Simulation summary

Q: What does HSE06 give for a complex of a substitutional N impurity and a substitutional C impurity in Ge-I (at the measured lattice, charge 0, spin 1/2, about C3v symmetry, nucleus: Ge with 1 C at 1.99 Å and 3 Ge at 2.47 to 2.50 Å, 1.99 Å from the atom with the most spin, mean of 3 alike) (remark: the isotropic part lacks core polarization)?
A: The principal HFCC A(⁷³Ge), smallest in magnitude is 12.2 MHz, the intermediate-magnitude principal value of the ⁷³Ge hyperfine tensor is 13.5 MHz and the ⁷³Ge principal hyperfine coupling constant (largest in magnitude) is 14.0 MHz.

Q: What does HSE06 give for a complex of N at the O position and F at the O position in rutile GeO2 (charge +1, spin 1/2, about C2v symmetry, nucleus: Ge with 4 O at 1.81 to 1.89 Å, 1 N at 1.89 Å and 1 F at 2.07 Å, 1.89 Å from the atom with the most spin, mean of 2 alike) (remark: the isotropic part lacks core polarization)?
A: The principal HFCC A(⁷³Ge), smallest in magnitude is 22.2 MHz, the intermediate-magnitude principal value of the ⁷³Ge hyperfine tensor is 22.4 MHz and the ⁷³Ge principal hyperfine coupling constant (largest in magnitude) is 23.7 MHz.